Calculated properties

We ran HSE06 on r²SCAN geometries on an O atom (bonded to 1 In, 1 Ga and 1 Zn; to 1 In, 1 Ga and 2 Zn without the defect; 3.67 Å from the defect) at an O vacancy (charge +2; the missing O was bonded to 1 In, 1 Ga and 1 Zn; nearest metals In at 2.2 Å, Ga at 2.4 Å, Zn at 2.7 Å, Zn at 2.8 Å and In at 3.2 Å) in amorphous InGaZnO4 (remark: such values missed their lab check; a learned potential made the glass) and found that its nuclear quadrupole coupling constant C_Q of ¹⁷O is 5.39 MHz.